DFT results

Formula & Symmetry & Functional & Result \\
\hline
GeP$_2$Sc$_4$Se & P4/mmm, No. 123 & r²SCAN & modulus of rigidity (G) 59 GPa; Young modulus 147 GPa \\
Si$_4$V & C222, No. 21 & r²SCAN & ρ 3.67 g/cm3; decomposition energy (negative if stable) 343 meV per atom; crystal binding energy relative to isolated atoms 4.60 eV per atom; Fermi-level density of states 0.41 per eV per atom \\
LaNi$_2$Si$_2$Ta & P6$_3$/mmc, No. 194 & r²SCAN & mean atomic volume 16.9 Å^3/atom \\
C$_6$NaSb$_3$ & P-3m1, No. 164 & r²SCAN & mean atomic volume 17.5 Å^3/atom \\
Al$_2$BeCu$_2$Hg$_3$Te$_8$ & P-4, No. 81 & r²SCAN+rVV10 & ρ 6.48 g/cm3; decomposition energy (negative if stable) 14 meV per atom; crystal binding energy relative to isolated atoms 2.92 eV per atom \\
AlAs$_2$Ca$_3$NaSe$_2$ & P2/m, No. 10 & r²SCAN+rVV10 & compression modulus 50 GPa \\
BiInSn$_6$Te$_8$ & Fm-3m, No. 225 & r²SCAN & modulus of rigidity (G) 29 GPa; Young modulus 70 GPa \\
O$_6$TiTl$_8$ & R-3, No. 148 & r²SCAN+rVV10 & net magnetization 0.00 μ_B/atom \\